Computed values

HSE gives BeZn4S4Te in R3m a heat of formation of -0.8 eV/atom.
PET-OMAD-S (machine-learned potential) gives the Mg-Zn-Al compound MgZn4Al2 in C2/m a heat of formation of 0.0 eV/atom.
HSE gives the Pd-Li-In compound PdLiIn2 in Fm-3m a heat of formation of -0.6 eV/atom.
PET-MAD-S 1.6 (machine-learned potential) predicts that K2PtH4 in I4/mmm has a heat of formation of -0.5 eV/atom.
GGA-PBEsol predicts that cesium phosphide (Cs3P) in P6/mmm has a heat of formation of -0.1 eV/atom.
TPSS predicts that cadmium mercury zinc selenide (CdHgZn4Se6) in P3m1 (remark: doubtful: it includes the strain energy of another functional's geometry) has a heat of formation of -0.6 eV/atom.
HSE gives sodium barium platinum oxide (Na2BaPtO4) in I-4m2 a heat of formation of -1.4 eV/atom.
r²SCAN predicts that Cu2STe in I-42d has a heat of formation of -0.2 eV/atom.
vdW-DF-C09 predicts that NaIH6 in R-3m has a heat of formation of 0.6 eV/atom.
r2SCAN+D3(BJ) predicts that Hf2SnS4Se2 in Cm has a heat of formation of -1.3 eV/atom.
BLYP predicts that β-Lu2Si2O7 has a heat of formation of -3.4 eV/atom.
MACE-MPA-0 (machine-learned potential) predicts that ordered In0.625Al0.375N in Cm has a heat of formation of -0.5 eV/atom.
PET-OMat-S (machine-learned potential) gives the Sc-Co compound Sc3Co in P63/mmc a heat of formation of 0.0 eV/atom.
WC predicts that potassium scandium chloride (K2ScCl5) in P4/mmm has a heat of formation of -2.2 eV/atom.
PET-OMat-S+D3(BJ) (machine-learned potential) predicts that BeZn3Se2Te2 in Pmm2 has a heat of formation of -0.5 eV/atom.
HSE gives ordered Ta0.5Nb0.5SiP in P4mm (remark: doubtful: it includes the strain energy of another functional's geometry) a heat of formation of -0.8 eV/atom.